* vacant O site near the interface of SiO2 on the (001) surface of Si0.5Ge0.5 strained to Si, 2.0 Å into the amorphous SiO2 from interface 1, total charge 0, reaction: Si-Si + H2 → Si-H + H-Si: DFT-r2SCAN (remark: one path at one site in one model; may include a change elsewhere in the stack; not checked against measurements) forward energy barrier 1.80 eV, back-reaction barrier, E_b,rev 2.35 eV, reaction energy ΔE_r (E_FS − E_IS) -0.55 eV